α-cristobalite SiO2(101) with a single-silanol surface concentration of 4.9 × 10¹⁴ cm⁻², reaction O-GeMe3* + H → O-GeMe2* + CH4 (ligand's removal by a hydrogen atom; following O-H* + GeMe4 → O-GeMe3* + CH4; the grafted Ge is bonded to one O of the surface), computational cell spanning 1.63 nm^2
functional: r²SCAN+rVV10
highest occupied level of the slab (before the step, relative to vacuum): -7.25 eV
lowest unoccupied level of the slab (before the step, relative to vacuum): -1.25 eV
change in the cell's outward dipole (at the transition state, from the surface before the step): 0.11 e Å

a-Si3N4 surface model with 4.3 NH2 sites and 4.3 NH sites per nm², etch step (*N)SiF3 + HF(g) → *NH + SiF4(g) (HF breaking the last Si-N back bond; once the site has reacted with 2 HF), at the Si atom initially coordinated to three F at 1.57, 1.58 and 1.59 Å and one N at 1.68 Å, breaking the 1.68 Å bond, 1.16 nm² supercell
functional: r²SCAN+rVV10
remark: its edge-sharing tetrahedra may be unusually reactive; one patch of a glass that a learned potential made; one site of one small amorphous model; the reference surface relaxed to a lower form; the surface is metastable, as it has a lower form
highest occupied level of the slab (after the step, with any gaseous product gone, relative to vacuum): -4.79 eV
lowest unoccupied level of the slab (after the step, with any gaseous product gone, relative to vacuum): -0.76 eV
change in the cell's outward dipole (after the step, with any gaseous product gone, from the surface before the step): 0.20 e Å